| compound | space group | system | theory | remark | result |
|---|---|---|---|---|---|
| HfCl$_4$ on α-cristobalite SiO$_2$(101) with 4.9 NH$_2$/nm² | - | molecular adsorption, coverage 0.61 nm⁻² | HSE06-D3//r2SCAN+rVV10 | not checked against measurements; the surface is metastable, as it has a lower form | energy of adsorption, negative when adsorption is favorable -1.81 eV |
| SiGe (F-43m) with P on 1.56% of the Si sites (3.7×10²⁰ cm⁻³) | - | ordered alloy, periodic array of neutral dopants, at the undoped r2SCAN lattice, no spin-orbit coupling | DFT-r2SCAN | not checked against measurements | number of free electrons per dopant atom 1 |
| silicon dangling bond backed by two Si and one O near the interface of SiO$_2$ on Si$_{0.75}$Ge$_{0.25}$(001) biaxially strained to Si | - | 0.7 Å into the Si0.75Ge0.25 from interface 2, total charge 0, reaction: Si• + H2 → Si-H + H | DFT-r2SCAN | one path at one site in one model; the released atom ends up bonded, not free; the same calculation in HSE06 missed its lab check | barrier for the forward reaction 0.42 eV; backward barrier 0.47 eV; total-energy change from initial to final state -0.05 eV |
| zincblende GeSi | - | Mg substitutional on Si (MgSi), ordered structure, -2 charge state, defect concentration 1×10²⁰ cm⁻³, electron-phonon scattering neglected | HSE06 (partly with r2SCAN force constants) + T-matrix and Boltzmann transport | the same calculation in r2SCAN missed its lab check on dopants that give free carriers; the change in the bonds probably reaches beyond the atoms calculated; the real, disordered material conducts heat much less well | mean rate of pure mass-difference scattering of phonons by defects at 0.5 THz 2.5e-05 ns⁻¹; mean rate of pure mass-difference scattering of phonons by defects at 1 THz 0.00043 ns⁻¹; mean rate of pure mass-difference scattering of phonons by defects at 1.5 THz 0.0024 ns⁻¹; mean rate of pure mass-difference scattering of phonons by defects at 2 THz 0.0097 ns⁻¹; mean rate of pure mass-difference scattering of phonons by defects at 3 THz 0.12 ns⁻¹; mean rate of pure mass-difference scattering of phonons by defects at 4 THz 0.15 ns⁻¹ |
| CH$_3$C* dissociation into CH$_3$* and C* on Rh(211) | - | - | rev-vdW-DF2 | - | breaking C–C bond length in the transition state 2.00 angstrom; abs(ν$_{imag}$) at the TS, rigid slab 404 cm^-1; Bader charge on the adsorbate in the transition state (net) -0.40 e; change in forward activation energy on including zero-point energy -0.09 eV |
| gaseous AsH2(OMe) | - | name: methoxyarsine | r2SCAN-D4//ωB97X-D3(BJ) | not checked against measurements; the ion is at best metastable | adiabatic electron affinity (AEA) -0.17 eV; vertical detachment energy (VDE) of the anion 0.75 eV |
| bare Mo(110) surface | - | reaction SiMe3(NHSiMe3) → C6H18NSi2* + H* (by C-H scission; SiMe3(NHSiMe3) = hexamethyldisilazane), simulation cell cross-section 1.12 nm² | r2SCAN+rVV10 | this method missed its lab check on barriers | transition-state energy relative to the adsorbed state 0.40 eV; ΔE$_{TS}$ (vs. separated reactants) -0.69 eV |
| gaseous [AlBr3]2 | - | name: aluminium tribromide dimer | ωB97M-V without VV10//ωB97X-D3(BJ) | not checked against measurements | isotropic static electronic polarizability 25.1 Å^3 |
| Al3Sc | Pm-3m | free-standing 0.72 nm thick (110) film, 5 atomic layers, both faces Al-terminated, with 4.2 Cl atoms/nm² adsorbed in an ordered layer on the top face | RPBE on rescaled r2SCAN geometries | this method missed its lab check on elements' work functions | electron work function W, mean of the top and bottom sides 4.13 eV |
| In_4/O-TiN(111) (full O layer on the next N sites) | - | lowest-energy isomer identified, without surface reaction | DFT-PBEsol | the same calculation in r2SCAN+rVV10 missed its lab check; an idealized termination | energy gain per atom on clustering of isolated adatoms (positive if clustering is favorable) -0.26 eV; energy required to detach a single atom from the cluster onto the bare surface as an isolated adatom -0.47 eV; E$_{bind}$ per atom, free-atom reference (positive = stable) 2.48 eV; fragmentation energy, N → 2 + 2 atoms, both fragments adsorbed -0.52 eV |
| monoclinic InAl$_7$N$_8$ | Cm | Mg substitutional on In (MgIn), ordered alloy | DFT-HSE06 | - | nearest-neighbour Mg–N distance, charge state 0 1.98 angstrom; magnesium displacement from the lattice site in the 0 charge state 0.06 angstrom; nearest-neighbour Mg–N distance, charge state -1 2.01 angstrom; magnesium displacement from the lattice site in the -1 charge state 0.02 angstrom |
| amorphous InGaZnO4 with 6.9 OH per nm² | - | reaction O-GaEt2* + H2O → O-GaEt(OH)* + C2H6 (co-reactant's ligand exchange; following O-H* + GaEt3 → O-GaEt2* + C2H6; the grafted Ga is bonded to two O of the surface), 1.16 nm² cell | r2SCAN+rVV10 | one patch of a glass that a learned potential made | Bader charge on the reacting Ga atom in the transition state 1.64 e; Bader charge on the reacting C atom in the transition state -0.37 e; Bader charge on the reacting O atom in the transition state -1.27 e; Bader charge on the reacting H atom in the transition state 0.41 e |